DFT results

TaFe (R-3m) by r2SCAN meta-GGA -> 5d-projected local density of states at the Fermi level per eV per tantalum atom 0.77, 3d-projected local density of states at the Fermi level per eV per iron atom 0.60
Ba2Ag5Al5 (Amm2) by r2SCAN meta-GGA -> 5d-projected local density of states at the Fermi level per eV per barium atom 0.64, 4d-projected local density of states at the Fermi level per eV per silver atom 0.045, 3p-projected local density of states at the Fermi level per eV per aluminum atom 0.34
Ti5GaSn2 (I4/mcm) by r2SCAN meta-GGA -> 3d-projected local density of states at the Fermi level per eV per titanium atom 1.23, 4s-projected local density of states at the Fermi level per eV per gallium atom 0.006, 4p-projected local density of states at the Fermi level per eV per gallium atom 0.18, 5s-projected local density of states at the Fermi level per eV per tin atom 0.017, 5p-projected local density of states at the Fermi level per eV per tin atom 0.15
Sc6SbSe2S3 (C2/m) by r2SCAN meta-GGA -> 3d-projected local density of states at the Fermi level per eV per scandium atom 0.75, 5s-projected local density of states at the Fermi level per eV per antimony atom 0.004, 5p-projected local density of states at the Fermi level per eV per antimony atom 0.12, 4p-projected local density of states at the Fermi level per eV per selenium atom 0.059, 3p-projected local density of states at the Fermi level per eV per sulfur atom 0.036